Calculated properties

r2SCAN predicts that Sc5SeS5 (C2/m) has a B0 of 86 GPa.

r2SCAN gives LaIr5Si2 (Immm) a B0 of 229 GPa.

r2SCAN predicts that MgAu2F8 (P21/c) has a B0 of 24 GPa.

PBEsol gives cubic BaW31 (Fm-3m) a B0 of 298 GPa.

r2SCAN gives tetragonal LiSrCa2 (P4mm) a B0 of 15 GPa.

r2SCAN predicts that Ni3S8 (R-3) has a B0 of 76 GPa.

r2SCAN+rVV10 predicts that Cd2Ir2O7 pyrochlore has a B0 of 197 GPa.

r2SCAN predicts that orthorhombic HfPt2Cu (Pmmn) has a B0 of 211 GPa.

r2SCAN+rVV10 predicts that hardystonite (Ca2ZnSi2O7) has a B0 of 103 GPa.

r2SCAN predicts that Sr2YO3 (Immm) has a B0 of 110 GPa.

r2SCAN predicts that monoclinic Cu4CdSi2S7 (Cc) has a B0 of 81 GPa.

r2SCAN gives orthorhombic LaSbS (Pnma) a B0 of 71 GPa.

r2SCAN+rVV10 predicts that triclinic BC18O2F15 (P-1) has a B0 of 13 GPa.

r2SCAN+D4 gives CdSb-type ZnAs a B0 of 76 GPa.

r2SCAN predicts that LaRhO3 (Pnma) has a B0 of 191 GPa.

r2SCAN predicts that YPd2Si (Pnma) has a B0 of 136 GPa.